Simulation summary

Compound	Space group	Theory	Result
TlAtO3	No. 160	r2SCAN	6s orbital population per Tl atom (occupied states) 1.9; Tl 6s-band center vs. VBM (occupied states) -3.06 eV; 6p orbital population per Tl atom (occupied states) 0.5; Tl 6p-band center vs. VBM (occupied states) -2.79 eV; 6p orbital population per At atom (occupied states) 2.0; At 6p-band center vs. VBM (occupied states) -5.29 eV
YAg2CuF8	P-1	r2SCAN+U	4d orbital population per Ag atom (occupied states) 9.6; occupied Ag 4d band centre relative to E_F -1.77 eV; 4d orbital population per Y atom (occupied states) 0.9; occupied Y 4d band centre relative to E_F -4.66 eV; 3d orbital population per Cu atom (occupied states) 9.1; occupied Cu 3d band centre relative to E_F -4.05 eV
RbYbO2 (rubidium ytterbium oxide)	No. 166	r2SCAN	4p orbital population per Rb atom (occupied states) 5.9; Rb 4p-band center vs. VBM (occupied states) -11.10 eV; 5d orbital population per Yb atom (occupied states) 1.2; Yb 5d-band center vs. VBM (occupied states) -2.82 eV; 4f orbital population per Yb atom (occupied states) 13.1; Yb 4f-band center vs. VBM (occupied states) -1.52 eV
Pd-Pt-Ag compound Pd3Pt6Ag	No. 164	r2SCAN	4d orbital population per Pd atom (occupied states) 9.2; occupied Pd 4d band centre relative to E_F -2.65 eV; 5d orbital population per Pt atom (occupied states) 8.9; occupied Pt 5d band centre relative to E_F -3.22 eV; 4d orbital population per Ag atom (occupied states) 9.8; occupied Ag 4d band centre relative to E_F -4.46 eV
ordered Mg0.8Zn0.2	No. 87	r2SCAN	3d orbital population per Zn atom (occupied states) 10; occupied Zn 3d band centre relative to E_F -7.45 eV
Fe-Ni-Al compound FeNi4Al	No. 12	r2SCAN	3d orbital population per Fe atom (occupied states) 6.6; occupied Fe 3d band centre relative to E_F -3.33 eV; 3d orbital population per Ni atom (occupied states) 8.9; occupied Ni 3d band centre relative to E_F -2.01 eV; 3p orbital population per Al atom (occupied states) 2.6; occupied Al 3p band centre relative to E_F -4.31 eV
Sm2Co15Ga2	R-3m	r2SCAN	4p orbital population per Ga atom (occupied states) 2.6; occupied Ga 4p band centre relative to E_F -4.41 eV
ZnCr3O(PO4)3	P21/m	r2SCAN+U	2p orbital population per O atom (occupied states) 5.0; O 2p-band center vs. VBM (occupied states) -4.60 eV